rVV10 predicts that a Sb atom occupying a Pt lattice site (next to 5 Se and 1 Te) in Pt2Se3Te (C2/m, no. 12) (substituted fraction x = 1/12) has a substitutional energy of 0.80 eV.
DFT (PBEsol) gives an Au atom occupying a Zn lattice site (site 3 of 5) in Be5Zn5S8Te2 (Cm, no. 8) (substituted fraction x = 1/10) a substitutional energy of 1.85 eV.
r2SCAN meta-GGA gives a Ba atom occupying a Rb lattice site in Rb2TeO2F4 (I4/m, no. 87) (substituted fraction x = 1/8) a substitutional energy of -1.36 eV.
r2SCAN+D3(BJ) gives a vanadium atom occupying a Ti lattice site in 1T-titanium(IV) sulfide (substituted fraction x = 1/9) a substitutional energy of 1.72 eV.
rVV10 gives a Si atom occupying a Sb lattice site (site 3 of 4) in Sb2S3 (antimony sulfide) (P-1, no. 2) (substituted fraction x = 1/16) a substitutional energy of 0.40 eV.
vdW-DF-C09 predicts that a Se atom occupying a Bi lattice site (site 2 of 2) in rhombohedral barium bismuthate (substituted fraction x = 1/6) (remark: doubtful: it includes the strain energy of another functional's geometry) has a substitutional energy of 1.89 eV.
SevenNet-l3i5 (machine-learned potential) predicts that a Ga atom occupying a Fe lattice site in B2 iron monosilicide (substituted fraction x = 1/16) has a substitutional energy of 3.00 eV.
DFT (PBEsol) gives a Hf atom occupying a Zr lattice site (14-fold site) in Zr3AlN (Cmcm, no. 63) (substituted fraction x = 1/18) a substitutional energy of 0.08 eV.